Simulation summary

According to DFT-HSE06, glassy Si<sub>0.505</sub>Al<sub>0.405</sub>Ti<sub>0.09</sub>O<sub>1.8</sub> (remark: a learned potential made the glass) has a calculated gap with tail states of 4.28 eV.
At the DFT-HSE06 level, glassy Al<sub>0.74</sub>Mg<sub>0.26</sub>O<sub>1.37</sub> (remark: a learned potential made the glass) shows a calculated gap with tail states of 5.03 eV.
At the DFT-HSE06 level, glassy Si<sub>0.44</sub>Mg<sub>0.36</sub>Al<sub>0.2</sub>O<sub>1.54</sub> (remark: a learned potential made the glass) shows a calculated gap with tail states of 5.32 eV.
At the DFT-HSE06 level, glassy Si<sub>0.71</sub>Al<sub>0.29</sub>O<sub>1.86</sub> (remark: a learned potential made the glass) shows a calculated gap with tail states of 5.94 eV.
At the DFT-HSE06 level, glassy Si<sub>0.56</sub>La<sub>0.44</sub>O<sub>1.78</sub> (remark: a learned potential made the glass) shows a calculated gap with tail states of 5.75 eV.
According to DFT-HSE06, amorphous Al39Si35Mg26 oxide (remark: a learned potential made the glass) has a calculated gap with tail states of 5.34 eV.
According to DFT-HSE06, glassy Si<sub>0.55</sub>Al<sub>0.27</sub>Y<sub>0.18</sub>O<sub>1.78</sub> (remark: a learned potential made the glass) has a calculated gap with tail states of 5.56 eV.
At the DFT-HSE06 level, amorphous Mg41Al35Ta24 oxide (remark: a learned potential made the glass) shows a calculated gap with tail states of 4.91 eV.
According to DFT-HSE06, glassy Mg<sub>0.45</sub>Al<sub>0.405</sub>Y<sub>0.08</sub>Si<sub>0.065</sub>O<sub>1.31</sub> (remark: a learned potential made the glass) has a calculated gap with tail states of 4.96 eV.
According to DFT-HSE06, glassy Si<sub>0.64</sub>Y<sub>0.36</sub>O<sub>1.82</sub> (remark: a learned potential made the glass) has a calculated gap with tail states of 5.92 eV.
According to DFT-r2SCAN, amorphous Si60La30Al10 oxide (remark: a learned potential made the glass) has a calculated gap with tail states of 4.51 eV.
According to DFT-HSE06, glassy Si<sub>0.41</sub>Y<sub>0.3</sub>Al<sub>0.29</sub>O<sub>1.7</sub> (remark: a learned potential made the glass) has a calculated gap with tail states of 5.58 eV.
According to DFT-HSE06, glassy Si<sub>0.45</sub>Al<sub>0.35</sub>La<sub>0.2</sub>O<sub>1.72</sub> (remark: a learned potential made the glass) has a calculated gap with tail states of 5.68 eV.
At the DFT-HSE06 level, glassy Si<sub>0.74</sub>Mg<sub>0.26</sub>O<sub>1.74</sub> (remark: a learned potential made the glass) shows a calculated gap with tail states of 5.47 eV.
At the DFT-HSE06 level, glassy silicon lanthanum oxynitride (La/(Si+La) = 0.2, N/(N+O) = 0.16) (remark: a learned potential made the glass) shows a calculated gap with tail states of 5.01 eV.
According to DFT-HSE06, amorphous 65.8SiO2·20.8Al2O3·13.4La2O3 (remark: a learned potential made the glass) has a calculated gap with tail states of 5.69 eV.
According to DFT-HSE06, amorphous Si54.5Al40.5Y5 oxide (remark: a learned potential made the glass) has a calculated gap with tail states of 5.81 eV.
According to DFT-HSE06, glassy silicon lanthanum oxynitride (La/(Si+La) = 0.36, N/(N+O) = 0.2) (remark: a learned potential made the glass) has a calculated gap with tail states of 4.41 eV.
At the DFT-r2SCAN level, amorphous Mg41Al35Ta17Si7 oxide (remark: a learned potential made the glass) shows a calculated gap with tail states of 4.18 eV.
At the DFT-HSE06 level, amorphous Mg50Al31Si19 oxide (remark: a learned potential made the glass) shows a calculated gap with tail states of 5.00 eV.
According to DFT-r2SCAN, amorphous Mg36Si35Al29 oxide (remark: a learned potential made the glass) has a calculated gap with tail states of 4.25 eV.
At the DFT-HSE06 level, amorphous Al40.5Y30Si29.5 oxide (remark: a learned potential made the glass) shows a calculated gap with tail states of 5.44 eV.
At the DFT-HSE06 level, amorphous Si91Al9 oxide (remark: a learned potential made the glass) shows a calculated gap with tail states of 6.32 eV.
At the DFT-HSE06 level, amorphous La45Si33Al22 oxide (remark: a learned potential made the glass) shows a calculated gap with tail states of 5.49 eV.